Calculated properties

With r2SCAN-D4/SMD//B3LYP-D4, we obtain for the aqueous cleavage of the Si-H bond of Si(SiH3)3-H (a cluster model of silicon) by water (no further explicit waters, etchant at 1 mol/L, direct path with no adduct) (remark: this method missed its lab check) a Gibbs free energy barrier at 25 °C (largest rise from the reactants or any preceding minimum) of 177.0 kJ/mol and a lg(k/s⁻¹) per bond from Eyring theory in pure H2O at 25 °C of -18.2.

Calculations on the HF-mediated hydrolysis of the Si–Br bond on halogen-etched silicon in aqueous media (cluster model: SiH(SiH3)2–Br) (3 additional explicit H₂O, etchant at 1 mol L⁻¹, associative reaction path) with LC-ωPBE-D3(BJ)/SMD//B3LYP-D4 (remark: this method missed its lab check; counts from a minimum that may not be reached; rough, as its top isn't a saddle) yield an activation free energy at 25 °C (largest rise from the reactants or any earlier minimum, on or off the pathway) of 32.9 kJ/mol.

Calculations on Si-N bond breaking by H2F3⁻(aq) in SiCN modeled as a Si(CH2SiH3)(OH)2-NHSiH3 cluster (3 additional explicit H₂O, etchant at 1 mol L⁻¹, associative reaction path) with PBE0-D3(BJ)/SMD//B3LYP-D4 (remark: this method missed its lab check; ωB97M-V's Si-N barriers are far below those from measured etch rates) yield a Gibbs free energy barrier at 25 °C (largest rise from the reactants or any preceding minimum) of 59.2 kJ/mol and a common logarithm of the transition-state theory (TST) rate per bond per second in 1 molar etchant at 25 °C of 2.4.

Calculations on the aqueous cleavage of the Si-O bond of Si(OSiH3)2(OCH3)-OSiH3 (a cluster model of SiO2) by H3PO4 (3 further explicit waters, etchant at 1 mol/L, a second alternative to the lowest path found, associative path) with ωB97M-V/SMD//B3LYP-D4 (remark: this method missed its lab check) yield a Gibbs free energy barrier at 25 °C (largest rise from the reactants or any preceding minimum) of 79.8 kJ/mol.

With ωB97M-V/SMD//B3LYP-D4, we obtain for Si-Si bond oxidation by CH3CO3H with HF in aqueous solution, SiH2(OH)-SiH3 cluster model of silicon (+3 explicit H2O, [preassociated etchant] = 1 M, stepwise oxidation) (remark: this method missed its lab check) a Gibbs free energy barrier at 25 °C (largest rise from the reactants or any preceding minimum) of 85.7 kJ/mol and a lg(k/s⁻¹) per bond from Eyring theory at 25 °C and c(preassociated etchant) = 1 mol/L of -2.2.

Calculations on the aqueous cleavage of the Si-Si bond of SiH3-SiH3 (a cluster model of silicon) by HF2⁻ (2 further explicit waters, etchant at 1 mol/L, associative path) with PBE0-D3(BJ)/SMD//B3LYP-D4 (remark: this method missed its lab check) yield a Gibbs free energy barrier at 25 °C (largest rise from the reactants or any preceding minimum) of 102.0 kJ/mol and a common logarithm of the transition-state theory (TST) rate per bond per second in 1 molar etchant at 25 °C of -5.1.

Calculations on hydrolysis of the Zr–O bond in the ZrO2 cluster model Zr(OH)F2-OZr(OH)3 by H2O in aqueous solution (neat H₂O, hydrolytic route, 3 added explicit H₂O) with LC-ωPBE-D3(BJ)/SMD//B3LYP-D4 (remark: this method missed its lab check; the metal has fewer neighbors than in many solids, so may react far more easily than its film; the metal may hold too few waters; ωB97M-V's barriers on metals are below measured ones; forms with a further bridge, which can be much lower, were left out) yield a Gibbs free energy barrier at 25 °C (largest rise from the reactants or any preceding minimum) of 52.3 kJ/mol and a lg(k/s⁻¹) per bond from Eyring theory in pure H2O at 25 °C of 3.6.

Calculations on cleavage of Ge–O in Ge(GeH3)3–OGeH3 by HF2⁻ (aq.), native Ge oxide cluster model (3 additional explicit H₂O, etchant at 1 mol L⁻¹, associative reaction path) with ωB97M-V/SMD//B3LYP-D4 (remark: this method missed its lab check) yield a Gibbs free energy barrier at 25 °C (largest rise from the reactants or any preceding minimum) of 57.0 kJ/mol, a common logarithm of the transition-state theory (TST) rate per bond per second in 1 molar etchant at 25 °C of 2.8 and a log10 k_Eyring (second order, per bond, k in L mol⁻¹ s⁻¹, dilute limit, 25 °C) of 2.8.

With PBE0-D3(BJ)/SMD//B3LYP-D4, we obtain for the aqueous reaction of OH⁻ and N(CH3)4⁺ with Si(NHSiH3)(NH2)2-NH2 (a model cluster for Si3N4) that breaks the Si–N bond (3 more waters included explicitly, 1 mol dm⁻³ etchant with its components already associated, proceeds associatively) (remark: this method missed its lab check; ωB97M-V's Si-N barriers are far below those from measured etch rates) a Gibbs free energy barrier at 25 °C (largest rise from the reactants or any preceding minimum) of 67.5 kJ/mol and a lg(k/s⁻¹) per bond from Eyring theory at 25 °C and c(preassociated etchant) = 1 mol/L of 1.0.

With r2SCAN-D4/SMD//B3LYP-D4, we obtain for Si–Si bond cleavage in Si(SiH3)2F-SiH3 (a cluster model of silicon) via acid hydrolysis with aqueous H3O⁺ (explicit solvation by 3 further H2O, 1 mol dm⁻³ etchant, direct mechanism involving no adduct, as an alternative to the lowest route found) (remark: this method missed its lab check; probably too high, as the hydronium must stay beside the bond) a Gibbs free energy barrier at 25 °C (largest rise from the reactants or any preceding minimum) of 162.3 kJ/mol.

With ωB97M-V/C-PCM//B3LYP-D4, we obtain for Sn–O bond cleavage in Sn(OH)-OSnOH (a cluster model of SnO) by H2O2 in aqueous solution with the reagent's O–O bond left intact (3 further explicit waters, etchant at 1 mol/L, a second alternative to the lowest path found, a path on which the metal first binds the new group) (remark: this method missed its lab check; the metal has fewer neighbors than in many solids, so may react far more easily than its film; the metal may hold too few waters; ωB97M-V's barriers on metals are below measured ones; forms with a further bridge, which can be much lower, were left out) a Gibbs free energy barrier at 25 °C (largest rise from the reactants or any preceding minimum) of 42.2 kJ/mol.

With PBE0-D3(BJ)/SMD//B3LYP-D4, we obtain for the aqueous cleavage of the Si-N bond of Si(NH2)(OH)2-NH2 (a cluster model of silicon nitride) by H2F3⁻ (3 further explicit waters, etchant at 1 mol/L, associative path) (remark: this method missed its lab check; ωB97M-V's Si-N barriers are far below those from measured etch rates) a Gibbs free energy barrier at 25 °C (largest rise from the reactants or any preceding minimum) of 37.9 kJ/mol and a common logarithm of the transition-state theory (TST) rate per bond per second in 1 molar etchant at 25 °C of 6.2.

Calculations on hydrolysis of Si-O in the SiF2-O linkage of the SiF2O(SiH2O) ring (cluster model of strained SiO2) by water with H3PO4 assisting, in aqueous solution (3 extra explicit H2O, [etchant] = 1 M, associative alternative to the lowest pathway found) with ωB97M-V/SMD//B3LYP-D4 (remark: this method missed its lab check; rough, as a constrained structure stands in for a saddle) yield a Gibbs free energy barrier at 25 °C (largest rise from the reactants or any preceding minimum) of 29.7 kJ/mol.

With ωB97M-V/SMD//B3LYP-D4, we obtain for the aqueous cleavage of the B-O bond of B(OH)F-OSi(OH)3 (a cluster model of borosilicate glass) by HF2⁻ with NH4⁺ (3 further explicit waters, etchant at 1 mol/L, its parts already together, associative path) (remark: this method missed its lab check; rough, as its top isn't a saddle) an activation free energy at 25 °C (largest rise from the reactants or any earlier minimum, on or off the pathway) of 49.5 kJ/mol and a lg(k/s⁻¹) per bond from Eyring theory at 25 °C and c(preassociated etchant) = 1 mol/L of 4.1.

Calculations on the aqueous cleavage of the Si-Si bond of Si(OH)3-SiH2CH3 (a cluster model of carbon-doped silicon) by water (3 further explicit waters, in pure water, an alternative to the lowest path found, associative path) with ωB97M-V/SMD//B3LYP-D4 (remark: this method missed its lab check) yield a Gibbs free energy barrier at 25 °C (largest rise from the reactants or any preceding minimum) of 124.2 kJ/mol.

With LC-ωPBE-D3(BJ)/SMD//B3LYP-D4, we obtain for rupture of the W–O linkage of WO2(OH)-OWO2OH (a molecular model of WO3) in water on attack by HO2⁻ (whose O–O linkage stays intact) (with 3 more explicit water molecules and 1 mol dm⁻³ etchant, entering group attaches to the metal first, not the most favourable route found) (remark: this method missed its lab check; the metal has fewer neighbors than in many solids, so may react far more easily than its film; the metal may hold too few waters; ωB97M-V's barriers on metals are below measured ones; forms with a further bridge, which can be much lower, were left out) a Gibbs free energy barrier at 25 °C (largest rise from the reactants or any preceding minimum) of 52.3 kJ/mol.